Calculated properties

## TlCr(SO4)2 [C2/m]
r2SCAN+U results
G: 23 GPa
E: 58 GPa

## ordered TiGe0.25Si1.75 [I2_12_12_1]
r2SCAN meta-GGA results
G: 118 GPa
E: 279 GPa

## PdZn3 [I4/mmm]
r2SCAN meta-GGA results
G: 45 GPa
E: 121 GPa

## V2BC [Cmcm]
r2SCAN meta-GGA results
G: 194 GPa
E: 474 GPa

## Li2SrAl2Sn2 [R-3m]
r2SCAN meta-GGA results
G: 30 GPa
E: 74 GPa

## Cu2GeSeS2 [Imm2]
r2SCAN meta-GGA results
G: 34 GPa
E: 89 GPa

## RaMg2Sb2O8 [R-3]
r2SCAN meta-GGA results
G: 35 GPa
E: 86 GPa

## Fe12SiB5 [I422]
r2SCAN meta-GGA results
G: 126 GPa
E: 319 GPa